DFT results

- B₂S₄W (P6̄): HSE06 theoretical minimum vertical gap between the valence and conduction bands 2.41 eV, theoretical Eg (with SOC) 2.14 eV
- AsCl₃Cs₄ (P2₁): HSE06 theoretical minimum vertical gap between the valence and conduction bands 1.39 eV